Computed values

With PBEsol on r2SCAN+rVV10 geometries, we obtain for a T-phase (P4mm) PbTiO3 (001) layer between two grounded Fe (001) contacts (ferroelectric thickness 17 cation layers, PbO terminal planes, bcc iron contacts strained to match the film, ideally abrupt interfaces, one domain) (remark: the same calculation in HSE06 missed its lab check; carriers spilled into the film in r2SCAN+rVV10, so barriers and fields reflect a pinned band edge, not the interface; electrons in the film probably pin an interface's barrier) an n-type Schottky barrier with polarisation pointing away from the interface of 0.54 eV, a φBn at the interface where P points from the film into the electrode of -0.07 eV, a hole SBH at the interface on the tail side of the polarization vector of 1.13 eV and a hole barrier height for polarization directed toward the interface of 1.74 eV.

With PBEsol on r2SCAN+rVV10 geometries, we obtain for (001)-oriented polar orthorhombic Hf0.5Zr0.5O2 (space group Pca2_1) between short-circuited (110)-oriented molybdenum electrodes (8 cation planes thick, ordered alloy, bcc Mo strained to fit the film, single domain, polarization counted from cubic fluorite, with Sn in place of all the outermost cations at its top interface, polarized away from the top interface) (remark: the same calculation in HSE06 missed its lab check; an interface reacted) an n-type Schottky barrier with polarisation pointing away from the interface of 2.12 eV, a φBn at the interface where P points from the film into the electrode of 1.27 eV, a hole SBH at the interface on the tail side of the polarization vector of 1.91 eV and a hole barrier height for polarization directed toward the interface of 2.76 eV.

With r2SCAN+rVV10, we obtain for a zero-bias (short-circuit) capacitor with Rh(110) contacts on both sides of a P21/c HfO2(001) layer (8 cation planes, same lattice as the polar phase, twofold axis a lying along the polar phase's long axis, fcc Rh electrodes strained onto the film, abrupt monodomain) (remark: the same calculation in HSE06 missed its lab check) a conduction band offset from the electrode Fermi level, mean of both interfaces of 1.72 eV and a (Φp,top + Φp,bottom)/2 of 2.90 eV.

With HSE06 band edges on the r2SCAN+rVV10 line-up, we obtain for (111)-oriented polar orthorhombic Hf0.5Zr0.5O2 (space group Pca2_1) between short-circuited (0001)-oriented ruthenium electrodes (6 cation planes thick, ordered alloy, hcp Ru strained to fit the film, single domain, polarization counted from cubic fluorite, with Ga in place of all the outermost cations and 1/2 O removed for each outermost cation at its top interface, polarized toward the top interface) (remark: this method missed its lab check; an interface reacted) an n-type Schottky barrier with polarisation pointing away from the interface of 2.28 eV, a φBn at the interface where P points from the film into the electrode of 3.13 eV, a hole SBH at the interface on the tail side of the polarization vector of 3.46 eV and a hole barrier height for polarization directed toward the interface of 2.61 eV.